orthorhombic SnHfSi₂O₈ (Imm2), at p = 5 GPa
functional: DFT-PBEsol
electron effective mass: 0.34 electron masses

Li2SrSnS4 (I-42m), -1.2% uniaxial strain along [100]
functional: PBE+D3(BJ)
electron effective mass: 0.70 electron masses

cubic ScAlO₃ (scandium orthoaluminate) (Pm3̄m)
functional: DFT-PBEsol
electron effective mass: 0.59 electron masses

HfSiC2 (P3m1), +1% uniaxial strain along [0001]
functional: DFT-PBE
electron effective mass: 0.35 electron masses